r²SCAN+rVV10 gives the ligand transfer F* + AlCl(CH3)2 → Cl* + AlF(CH3)2, which hands Cl to a top In atom (originally bonded to 6 F; already with 1 Cl in place of as many F) on InF3(01-12) (1.17 nm² supercell) (remark: not checked against measurements) an energy of the deepest well located, relative to the separated reactants of -2.65 eV.